First-principles data

hexagonal GaTe (P63/mmc), C substituting for Ga, 1 in 16 | rVV10 | density of states N(E) averaged over approximately EF ± 0.4 eV 0.109 states/eV per atom
C1 Hf1 N1 Zr1 (No. 119), B on the C site, site fraction 1/8 | AM05 | density of states N(E) averaged over approximately EF ± 0.4 eV 0.245 states/eV per atom
Al7 Cu3 Ni4 (No. 38) | DFT (r2SCAN) | density of states N(E) averaged over approximately EF ± 0.4 eV 0.263 states/eV per atom
S4 Te2 V1 Zr2, 2D slab | rMS-RPBEl | density of states N(E) averaged over approximately EF ± 0.4 eV 0.325 states/eV per atom | spin polarization ratio near the Fermi energy 62.14 % | largest single-site spin moment (m_max) 1.572 Bohr magnetons
In6 Rh1 (No. 123), Zn on the In site (site 1 of 3), doped with 2.78% zinc | DFT (r2SCAN) | density of states N(E) averaged over approximately EF ± 0.4 eV 0.400 states/eV per atom
As4 Pd3 Sr2 Ti1 (No. 115), Ba on the Sr site, doped with 10% barium | DFT (PBEsol) | density of states N(E) averaged over approximately EF ± 0.4 eV 0.467 states/eV per atom
Mg4Sc5Al (P4/mmm) | r²SCAN+rVV10 | density of states N(E) averaged over approximately EF ± 0.4 eV 0.868 states/eV per atom
Cs2WClBr5 (I4mm), Rb substituting for Cs, 1 in 8 | optB88-vdW | density of states N(E) averaged over approximately EF ± 0.4 eV 0.846 states/eV per atom
Si4 Ta3 Ti2 (No. 14) | DFT (PBEsol) | density of states N(E) averaged over approximately EF ± 0.4 eV 0.437 states/eV per atom
GdRuO4 (P21/c) | DFT (r2SCAN) (remark: not the ground state) | density of states N(E) averaged over approximately EF ± 0.4 eV 0.243 states/eV per atom | spin polarization ratio near the Fermi energy 52.87 % | largest single-site spin moment (m_max) 6.770 Bohr magnetons
HfTiZr2Co2Si4 (C222) | DFT (r2SCAN) | density of states N(E) averaged over approximately EF ± 0.4 eV 0.569 states/eV per atom | spin polarization ratio near the Fermi energy 26.51 % | G_VRH 54.36 GPa | aggregate Young's modulus Y (VRH) 145.0 GPa | largest single-site spin moment (m_max) 1.361 Bohr magnetons | formation energy referenced to the I-4m2 phases of HfZrCoSi₂ and TiZrCoSi₂ 5.929 meV atom⁻¹
Ti4ZnGa11 (P4mm), Hf substituting for Ti (site 2 of 4), 25% Hf | DFT (LDA) | density of states N(E) averaged over approximately EF ± 0.4 eV 0.283 states/eV per atom
O3 V2 (No. 148), Ti on the vanadium site (site 2 of 3), doped with 25% titanium | hybrid DFT (HSE06) | density of states N(E) averaged over approximately EF ± 0.4 eV 0.005 states/eV per atom | total magnetic moment per cell 7 Bohr magnetons | largest single-site spin moment (m_max) 2.253 Bohr magnetons
Ag3 Cu4 (No. 146), Au on the Cu site (site 1 of 2), site fraction 1/16 | hybrid DFT (HSE06) | density of states N(E) averaged over approximately EF ± 0.4 eV 0.230 states/eV per atom
Al1 Co3 Nb1 Ni3 (No. 38), Sn on the Al site, site fraction 1/4 | DFT (PBEsol) | density of states N(E) averaged over approximately EF ± 0.4 eV 1.045 states/eV per atom | spin polarization ratio near the Fermi energy -32.96 % | total magnetic moment per cell 9.777 Bohr magnetons | largest single-site spin moment (m_max) 0.860 Bohr magnetons
L12 Fe₃Ga (No. 221), Ti on the Ga site, doped with 11.1% titanium | OFR2 (remark: doubtful) | density of states N(E) averaged over approximately EF ± 0.4 eV 0.609 states/eV per atom | spin polarization ratio near the Fermi energy -35.02 % | total magnetic moment per cell 61.16 Bohr magnetons | largest single-site spin moment (m_max) 2.361 Bohr magnetons
1T-VSe₂ | rVV10 | density of states N(E) averaged over approximately EF ± 0.4 eV 0.713 states/eV per atom | spin polarization ratio near the Fermi energy 27.55 % | largest single-site spin moment (m_max) 0.836 Bohr magnetons
Al1 C1 N1 Ti3 (No. 164) | DFT (r2SCAN) | density of states N(E) averaged over approximately EF ± 0.4 eV 0.400 states/eV per atom
MnSe (P4/nmm), Bi substituting for Mn, 1 in 16 | rVV10 | density of states N(E) averaged over approximately EF ± 0.4 eV 0.189 states/eV per atom | spin polarization ratio near the Fermi energy -39.74 % | total magnetic moment per cell 4 Bohr magnetons | largest single-site spin moment (m_max) 3.739 Bohr magnetons
Al2 Fe1 Mg1 Rh4 (No. 123), Ga on the Al site (site 1 of 2), site fraction 1/8 | DFT (PBEsol) | density of states N(E) averaged over approximately EF ± 0.4 eV 0.331 states/eV per atom | spin polarization ratio near the Fermi energy -6.18 % | total magnetic moment per cell 17.25 Bohr magnetons | largest single-site spin moment (m_max) 3.197 Bohr magnetons
Bi2 In4 S1 Se1 (No. 22) | AM05 | density of states N(E) averaged over approximately EF ± 0.4 eV 0.324 states/eV per atom
In1 Pd2 Zn1 (No. 123) | DFT (PBEsol) | density of states N(E) averaged over approximately EF ± 0.4 eV 0.382 states/eV per atom
Ag16 Ca6 N1 (No. 229), Zr on the Ca site, site fraction 1/12 | HSE12s | density of states N(E) averaged over approximately EF ± 0.4 eV 0.353 states/eV per atom
Mo3 Se6 Ta1 Te2 (No. 1) | optB88-vdW | density of states N(E) averaged over approximately EF ± 0.4 eV 0.388 states/eV per atom